Simulation summary

Ru(0001) slab with an ordered (2×2) overlayer of O adatoms in threefold hcp positions (¼ monolayer), I atom (bonded to Hf) of intact adsorbed HfI4, adsorbate coverage of 0.99 per nm² / RPBE ΔSCF on r2SCAN+rVV10 geometries (remark: its lab check passed, but had no case like this; partly dissociated, with a bond stretched by over 18%; a bond of the surface opens) / I 3d5/2 binding energy (referenced to the Fermi level, calibrated to one measured line) 619.26 eV
clean Cu(111), I atom (bonded to Zr, and to Cu of the surface; one of 2 alike) of intact adsorbed ZrI4, adsorbate coverage of 1.14 per nm² / PBEsol ΔSCF on r2SCAN+rVV10 geometries (remark: its lab check passed, but had no case like this) / I 3d5/2 binding energy (referenced to the Fermi level, calibrated to one measured line) 619.65 eV
H/Si(100)-(2×1) (1 ML, one H per dimer atom), I atom (in H2ISi; bonded to Si) of the adsorbed product of the step Si-H* + SiH2I2 → Si-SiH2I* + HI, adsorbate coverage of 0.85 per nm² / HSE06 ΔSCF on r2SCAN+rVV10 geometries (remark: its lab check passed, but had no case like this; the product may have lower forms) / I 3d5/2 BE (vs. E<sub>vac</sub> of the adsorbate-free surface, one-point calibration to experiment) 624.78 eV
hydroxylated α-Al<sub>2</sub>O<sub>3</sub>(0001) surface with 15.3 bridging OH groups per nm², I atom (in H2ISi; bonded to Si; accepting an H bond from O) of the adsorbed product of the step O-H* + SiH2I2 → O-SiH2I* + HI, adsorbate coverage of 0.73 per nm² / r2SCAN ΔSCF on r2SCAN+rVV10 geometries (remark: its lab check passed, but had no case like this; the product may have lower forms) / I 3d5/2 BE (vs. E<sub>vac</sub> of the adsorbate-free surface, one-point calibration to experiment) 624.29 eV